Calculated properties

We ran r2SCAN+rVV10 on a (001) slab of Tl2Cu2SiS4 [Ibam] and found that its semilocal ionisation energy is 3.78 eV and its semilocal electron affinity is 2.71 eV.
We ran r2SCAN+rVV10 on the (001) surface of OsSi4P4 [P1] and found that its semilocal ionisation energy is 5.61 eV and its semilocal electron affinity is 4.02 eV.
We ran r2SCAN on a (010) slab of Be2TeSe [Pna2_1] and found that its semilocal ionisation energy is 5.61 eV and its semilocal electron affinity is 2.52 eV.
When the (0001) surface of ZrNCl [R-3m] is calculated with r2SCAN+rVV10, the semilocal ionisation energy is 6.84 eV and the semilocal electron affinity is 4.78 eV.
We ran r2SCAN+rVV10 on a (100) slab of Tl3PS4 [I-43m] and found that its semilocal ionisation energy is 5.98 eV and its semilocal electron affinity is 3.95 eV.
When a (0001) slab of ZnInIO6 [P312] is calculated with r2SCAN+rVV10, the semilocal ionisation energy is 8.40 eV and the semilocal electron affinity is 7.27 eV.
When the (110) surface of Cd2Ta2O7 [Fd-3m] is calculated with r2SCAN+rVV10, the semilocal ionisation energy is 5.27 eV and the semilocal electron affinity is 2.65 eV.
When a (0001) slab of beta-CuI [P-3m1] is calculated with r2SCAN+rVV10, the semilocal ionisation energy is 4.81 eV and the semilocal electron affinity is 2.70 eV. Measurements on CuI (F-43m) find an ionisation energy of 6 eV (photoemission threshold) and an electron affinity of 3 eV.
We ran r2SCAN on a (110) slab of lead titanium oxide PbTiO4 [P-42_1m] and found that its semilocal ionisation energy is 7.40 eV and its semilocal electron affinity is 5.99 eV.
We ran r2SCAN+rVV10 on a (001) slab of Zr2Br6Cl [C2/m] (against: TiO2) and found that its semilocal ionisation energy is 5.10 eV and its semilocal electron affinity is 4.58 eV.
We ran r2SCAN+rVV10 on a (010) slab of PbSbF9 [C2/c] and found that its semilocal ionisation energy is 10.97 eV and its semilocal electron affinity is 9.89 eV.
We ran r2SCAN+rVV10 on a (100) slab of gold aluminum iodide AuAlI4 [I-4] and found that its semilocal ionisation energy is 5.89 eV and its semilocal electron affinity is 3.12 eV.
We ran r2SCAN+rVV10 on a (10-12) slab of α-quartz GeO2 and found that its semilocal ionisation energy is 9.41 eV and its semilocal electron affinity is 5.22 eV.
We ran r2SCAN+rVV10 on the (001) surface of UO2(SO4) [P-1] and found that its semilocal ionisation energy is 9.10 eV and its semilocal electron affinity is 6.75 eV.
When the (0001) surface of PbYBiO6 [P312] is calculated with r2SCAN, the semilocal ionisation energy is 8.53 eV and the semilocal electron affinity is 6.68 eV.
When a (100) slab of ZrP2S6 [P4_2/m] is calculated with r2SCAN+rVV10, the semilocal ionisation energy is 6.27 eV and the semilocal electron affinity is 4.38 eV.
When a (001) slab of NbMoO5Cl [P2_1/m] is calculated with r2SCAN+rVV10, the semilocal ionisation energy is 8.60 eV and the semilocal electron affinity is 6.55 eV.
When a (001) slab of UB2O6 [C2/c] is calculated with r2SCAN+rVV10, the semilocal ionisation energy is 8.33 eV and the semilocal electron affinity is 5.56 eV.
When a (001) slab of Th3N2S2F2 [I-4m2] is calculated with r2SCAN+rVV10, the semilocal ionisation energy is 6.47 eV and the semilocal electron affinity is 4.90 eV.
We ran r2SCAN+rVV10 on the (0001) surface of Zn2P2Se3S3 [R-3] (against: water) and found that its semilocal ionisation energy is 6.01 eV and its semilocal electron affinity is 4.09 eV.
When the (110) surface of zinc-blende AlAs [F-43m] is calculated with r2SCAN+rVV10, the semilocal ionisation energy is 5.61 eV and the semilocal electron affinity is 3.90 eV. Experimentally, AlAs (F-43m) has an ionisation energy of 6 eV and an electron affinity of 3.5 eV (approximate value).
We ran r2SCAN+rVV10 on a (001) slab of YOCl [P4/nmm] and found that its semilocal ionisation energy is 7.66 eV and its semilocal electron affinity is 2.21 eV.
We ran r2SCAN+rVV10 on a (001) slab of K2CdBr2F2 [I4/mmm] and found that its semilocal ionisation energy is 7.19 eV and its semilocal electron affinity is 3.33 eV.
When a (0001) slab of TlSbO3 [P-31c] is calculated with r2SCAN+rVV10, the semilocal ionisation energy is 5.37 eV and the semilocal electron affinity is 2.69 eV.
When a (110) slab of chalcopyrite CuAlTe2 is calculated with r2SCAN+rVV10, the semilocal ionisation energy is 4.99 eV and the semilocal electron affinity is 3.29 eV.
We ran r2SCAN+rVV10 on a (100) slab of TlPb2O2Br [P2_1/m] and found that its semilocal ionisation energy is 4.63 eV and its semilocal electron affinity is 2.88 eV.
We ran r2SCAN+rVV10 on a (10-1) slab of PbGeP2S6 [P2_1] and found that its semilocal ionisation energy is 6.00 eV and its semilocal electron affinity is 3.83 eV.
When a (100) slab of PbGe13O28 [Cmmm] is calculated with r2SCAN+rVV10, the semilocal ionisation energy is 8.09 eV and the semilocal electron affinity is 6.26 eV.
We ran r2SCAN+rVV10 on a (0001) slab of lithium magnesium chloride LiMgCl3 [P-31m] (atoms: as cut) and found that its semilocal ionisation energy is 7.84 eV and its semilocal electron affinity is 1.82 eV.
When a (001) slab of CuSiBS4 [I-4] is calculated with r2SCAN+rVV10, the semilocal ionisation energy is 4.70 eV and the semilocal electron affinity is 3.19 eV.
We ran r2SCAN+rVV10 on a (110) slab of gallium iodide Ga2I3 [P2_1/c] and found that its semilocal ionisation energy is 5.90 eV and its semilocal electron affinity is 3.34 eV.
When a (0001) slab of FrSbO3 [R-3] is calculated with r2SCAN+rVV10, the semilocal ionisation energy is 4.02 eV and the semilocal electron affinity is 0.71 eV.